{"formula": "twofold-coordinated O with a dangling bond (bonded to two Hf) near the a-HfO2/monolayer-MoS2 interface", "case": "1.2 Å into the amorphous HfO2 from interface 1, total charge 0, reaction: O-H → bare O + H on a nearby anion", "xc": "HISS + transition-state theory with a kT/h prefactor", "remark": "one path at one site in one model; not checked against measurements", "log10 of the zero-point-corrected forward rate per second (at 125 °C)": 1.5, "log10 of the zero-point-corrected forward rate per second (at 400 °C)": 6.4}
{"formula": "near-interface Si dangling bond backed by three Si, HfO2 on Si(001)", "case": "0.6 Å into the Si from interface 1, the upper (001) face of Si against HfO2, total charge 0, reaction: Si-H + NH3 → Si-NH2 + H2", "xc": "r2SCAN + transition-state theory with a kT/h prefactor", "remark": "one path at one site in one model; the bonds that change differ from those named; not checked against measurements", "log10 of the zero-point-corrected forward rate per second (at 125 °C)": 9.5, "log10 of the zero-point-corrected forward rate per second (at 400 °C)": 11.1, "log10 of the zero-point-corrected reverse rate per second (at 125 °C)": 5.2, "log10 of the zero-point-corrected reverse rate per second (at 400 °C)": 8.6}
{"formula": "normal Al–O bond near the interface of SiO2 with the polar faces of Al0.25Ga0.75N", "case": "0.1 Å into the amorphous SiO2 from interface 1, the metal face, (0001), of Al0.25Ga0.75N against SiO2, total charge 0, reaction: Al-O + H2O → Al-OH + H-O", "xc": "RPBE + transition-state theory with a kT/h prefactor", "remark": "one path at one site in one model; may include a change elsewhere in the stack; not checked against measurements", "log10 of the zero-point-corrected forward rate per second (at 125 °C)": -15.6, "log10 of the zero-point-corrected forward rate per second (at 400 °C)": -3.7, "log10 of the zero-point-corrected reverse rate per second (at 125 °C)": 11.0, "log10 of the zero-point-corrected reverse rate per second (at 400 °C)": 12.0}
{"formula": "vacant O site near the boundary between a nitrided SiO2 film and the polar faces of the 4H polytype of SiC", "case": "5.6 Å into the amorphous SiO2 from interface 1, the Si face, (0001), of 4H-SiC against nitrided SiO2, total charge 0, reaction: Si-Si + H2O → Si-OH + H-Si", "xc": "RPBE + transition-state theory with a kT/h prefactor", "remark": "one path at one site in one model; may include a change elsewhere in the stack; not checked against measurements", "log10 of the zero-point-corrected forward rate per second (at 125 °C)": 1.0, "log10 of the zero-point-corrected forward rate per second (at 400 °C)": 6.1, "log10 of the zero-point-corrected reverse rate per second (at 125 °C)": -26.2, "log10 of the zero-point-corrected reverse rate per second (at 400 °C)": -10.0}
{"formula": "Ga dangling bond back-bonded to three N atoms near the Al2O3/Al0.25Ga0.75N(0001) interface", "case": "0.9 Å into the Al0.25Ga0.75N from interface 1, the Ga face, (0001), of Al0.25Ga0.75N against Al2O3, total charge 0, reaction: Ga-H + NH3 → Ga-NH2 + H2", "xc": "HISS + transition-state theory with a kT/h prefactor", "remark": "one path at one site in one model; an end point may not be fully relaxed; the path dips below its start; not checked against measurements", "log10 of the zero-point-corrected forward rate per second (at 125 °C)": 6.5, "log10 of the zero-point-corrected forward rate per second (at 400 °C)": 9.4}
{"formula": "near-interface Si dangling bond with one Ge and two Si back-bonds at SiO2-covered Si0.5Ge0.5(001) strained to Si", "case": "0.8 Å into the Si0.5Ge0.5 from interface 2, total charge +1, reaction: Si-H + H on an anion → bare Si + H2", "xc": "HISS + transition-state theory with a kT/h prefactor", "remark": "one path at one site in one model; the H2 is bound to the site; the reactants have a lower arrangement; the same calculation in HSE06 missed its lab check", "log10 of the zero-point-corrected forward rate per second (at 125 °C)": 10.1, "log10 of the zero-point-corrected forward rate per second (at 400 °C)": 11.5}
{"formula": "unsaturated bond on a Si atom bonded to three N atoms, close to the interface of Si3N4 on the polar faces of Al0.25Ga0.75N", "case": "5.1 Å into the amorphous Si3N4 from interface 2, the N face, (000-1), of Al0.25Ga0.75N against Si3N4, total charge 0, reaction: Si-H → bare Si + H on a nearby anion", "xc": "RPBE + transition-state theory with a kT/h prefactor", "remark": "one path at one site in one model; not checked against measurements", "log10 of the zero-point-corrected forward rate per second (at 125 °C)": -10.2, "log10 of the zero-point-corrected forward rate per second (at 400 °C)": -0.5, "log10 of the zero-point-corrected reverse rate per second (at 125 °C)": 6.5, "log10 of the zero-point-corrected reverse rate per second (at 400 °C)": 9.3}
{"formula": "Si dangling-bond defect backed by Ge, O and Si, one each, near the interface of HfO2/SiO2 on Si0.5Ge0.5(001) strained to Si", "case": "0.4 Å into the Si0.5Ge0.5 from interface 4, the lower (001) face of Si0.5Ge0.5 against SiO2, total charge 0, reaction: Si• + H2O → Si-OH + H", "xc": "r2SCAN + transition-state theory with a kT/h prefactor", "remark": "one path at one site in one model; the released atom ends up bonded, not free; more than one step, with one saddle converged; not checked against measurements", "log10 of the zero-point-corrected forward rate per second (at 125 °C)": -1.8, "log10 of the zero-point-corrected forward rate per second (at 400 °C)": 4.5, "log10 of the zero-point-corrected reverse rate per second (at 125 °C)": -6.0, "log10 of the zero-point-corrected reverse rate per second (at 400 °C)": 1.9}
{"formula": "SiO2 on Si0.75Ge0.25(001) coherently strained to Si", "case": "Si dangling bond (backed by two Si and one Ge, a model of the Pb1 centre) near the interface, 1.0 Å into the Si0.75Ge0.25 from interface 1, total charge 0, reaction: Si-Cl + H2O → Si-OH + HCl", "xc": "RPBE + transition-state theory with a kT/h prefactor", "remark": "one path at one site in one model; an end point may not be fully relaxed; not checked against measurements", "log10 of the zero-point-corrected forward rate per second (at 125 °C)": -5.1, "log10 of the zero-point-corrected forward rate per second (at 400 °C)": 2.5, "log10 of the zero-point-corrected reverse rate per second (at 125 °C)": 2.6, "log10 of the zero-point-corrected reverse rate per second (at 400 °C)": 7.0}
{"formula": "ordinary Al–O bond near the interface between the Al2O3 film and the As-terminated GaAs(001) surface", "case": "2.7 Å into the amorphous Al2O3 from interface 1, the upper As-terminated (001) face of GaAs against Al2O3, total charge 0, reaction: Al-O + H2 → Al-H + H-O", "xc": "r2SCAN + transition-state theory with a kT/h prefactor", "remark": "one path at one site in one model; the bonds that change differ from those named; not checked against measurements", "log10 of the zero-point-corrected forward rate per second (at 125 °C)": -0.6, "log10 of the zero-point-corrected forward rate per second (at 400 °C)": 5.2, "log10 of the zero-point-corrected reverse rate per second (at 125 °C)": 4.6, "log10 of the zero-point-corrected reverse rate per second (at 400 °C)": 8.2}
{"formula": "a Ga dangling bond (backed by three As) near the interface of Al2O3 on In0.5Ga0.5As(110)", "case": "1.2 Å into the In0.5Ga0.5As from interface 1, the upper (110) face of In0.5Ga0.5As against Al2O3, total charge +1, reaction: Ga-H + H on an anion → bare Ga + H2", "xc": "r2SCAN + transition-state theory with a kT/h prefactor", "remark": "one path at one site in one model; an end point may not be fully relaxed; not checked against measurements", "log10 of the zero-point-corrected forward rate per second (at 125 °C)": -0.5, "log10 of the zero-point-corrected forward rate per second (at 400 °C)": 5.2}
{"formula": "O vacancy near the HfO2/SiO2/Si0.75Ge0.25(001) interface (Si0.75Ge0.25 strained to Si)", "case": "0.7 Å into the amorphous SiO2 from interface 1, the upper (001) face of Si0.75Ge0.25 against SiO2, total charge 0, reaction: Si-Si + H2O → Si-OH + H-Si", "xc": "r2SCAN+rVV10 + transition-state theory with a kT/h prefactor", "remark": "one path at one site in one model; not checked against measurements", "log10 of the zero-point-corrected forward rate per second (at 125 °C)": 5.4, "log10 of the zero-point-corrected forward rate per second (at 400 °C)": 8.7, "log10 of the zero-point-corrected reverse rate per second (at 125 °C)": -14.0, "log10 of the zero-point-corrected reverse rate per second (at 400 °C)": -2.7}